TiPt₂Al [Fm3̄m, #225] by PBEsol+SOC => density of electronic states g(E) within roughly 0.2 eV on either side of the Fermi level 0.845 states/eV per atom
IrPt2NiAl4 [Cmmm] by TPSS => density of electronic states g(E) within roughly 0.2 eV on either side of the Fermi level 0.341 states/eV per atom
PdAu₂In₂ [P3̄m1, #164] by HSE03 => density of electronic states g(E) within roughly 0.2 eV on either side of the Fermi level 0.327 states/eV per atom
Zr₄AlCN₄ [Imm2, #44], on the lattice of Zr4CrCN4 by DFT (PBEsol) => density of electronic states g(E) within roughly 0.2 eV on either side of the Fermi level 0.234 states/eV per atom
FeCoNi₂B₄ [Pm, #6] by DFT (r2SCAN) => density of electronic states g(E) within roughly 0.2 eV on either side of the Fermi level 0.396 states/eV per atom
Co₅In₂Ni [R3m, #160], +2% biaxial strain in the (10-10) plane by HISS (remark: doubtful: the cells may be in different spin or electronic states, so their differences needn't come from the stated change) => density of electronic states g(E) within roughly 0.2 eV on either side of the Fermi level 0.192 states/eV per atom, spin polarisation of the electronic states near the Fermi level 6.97 %, largest local spin magnetic moment μ_spin 2.364 μ_B
Pd₃Al [Pm3̄m, #221] by rSCAN => density of electronic states g(E) within roughly 0.2 eV on either side of the Fermi level 0.751 states/eV per atom, ⟨vF⟩ 3.668 10⁵ m/s
Au₂CuSn [P4/mmm, #123] by rev-vdW-DF2 => density of electronic states g(E) within roughly 0.2 eV on either side of the Fermi level 0.337 states/eV per atom, ⟨vF⟩ 9.696 10⁵ m/s
Co3Pd5 [P4/mmm] by DFT (r2SCAN) => density of electronic states g(E) within roughly 0.2 eV on either side of the Fermi level 0.784 states/eV per atom, spin polarisation of the electronic states near the Fermi level -64.14 %, largest local spin magnetic moment μ_spin 2.231 μ_B
TiTa5NiPt [Pmm2] by optB86b-vdW => density of electronic states g(E) within roughly 0.2 eV on either side of the Fermi level 0.667 states/eV per atom
Pt₂ZrS₃Te₃ [P3m1, #156], on the lattice of Hf2ZrS3Te3 by r2SCAN+rVV10 => density of electronic states g(E) within roughly 0.2 eV on either side of the Fermi level 0.340 states/eV per atom
RhLi7 [Fm-3m] by DFT (r2SCAN) => density of electronic states g(E) within roughly 0.2 eV on either side of the Fermi level 0.366 states/eV per atom
MgRuGa [Amm2, #38] by vdW-DF3-opt1 => density of electronic states g(E) within roughly 0.2 eV on either side of the Fermi level 0.369 states/eV per atom
Sc2IrZn [Fm-3m] by DFT (r2SCAN) => density of electronic states g(E) within roughly 0.2 eV on either side of the Fermi level 0.509 states/eV per atom, ⟨vF⟩ 5.518 10⁵ m/s
PdNiGe2 [P21/m], -2.4% uniaxial strain along [001] by DFT (r2SCAN) => density of electronic states g(E) within roughly 0.2 eV on either side of the Fermi level 0.305 states/eV per atom, strain energy 3.348 meV atom⁻¹, axial stress under uniaxial loading (tensile positive) -2.942 GPa
Mn₃PdNi₄ [Pmm2, #25] by hybrid DFT (HSE06) (remark: not the ground state) => density of electronic states g(E) within roughly 0.2 eV on either side of the Fermi level 0.314 states/eV per atom, spin polarisation of the electronic states near the Fermi level -28.31 %, largest local spin magnetic moment μ_spin 3.920 μ_B
RhPd₄Zn₅ [P4/mmm, #123] by SCAN => density of electronic states g(E) within roughly 0.2 eV on either side of the Fermi level 0.260 states/eV per atom
MnAu₃In [P2₁/m, #11] by DFT (r2SCAN) => density of electronic states g(E) within roughly 0.2 eV on either side of the Fermi level 0.289 states/eV per atom, spin polarisation of the electronic states near the Fermi level -14.10 %, largest local spin magnetic moment μ_spin 4.344 μ_B
CoPtAl₆ [R3m, #160] by DFT (PBEsol) => density of electronic states g(E) within roughly 0.2 eV on either side of the Fermi level 0.575 states/eV per atom, spin polarisation of the electronic states near the Fermi level -26.33 %, largest local spin magnetic moment μ_spin 0.984 μ_B
Sc₂PtAl₄Pb₂ [I4/mmm, #139] by DFT (LDA) => density of electronic states g(E) within roughly 0.2 eV on either side of the Fermi level 0.404 states/eV per atom
W₂Mo₃Ni [Pmmm, #47] by r2SCAN-L => density of electronic states g(E) within roughly 0.2 eV on either side of the Fermi level 1.047 states/eV per atom
Nb2WCo4Ni [Pmmm] by rev-vdW-DF2 => density of electronic states g(E) within roughly 0.2 eV on either side of the Fermi level 0.949 states/eV per atom
Y₂AsBi [P4/mmm, #123] by MS-B86bl => density of electronic states g(E) within roughly 0.2 eV on either side of the Fermi level 0.102 states/eV per atom
Sc₅P₄S [I4/mmm, #139], at 9 GPa by DFT (PBEsol) => density of electronic states g(E) within roughly 0.2 eV on either side of the Fermi level 0.193 states/eV per atom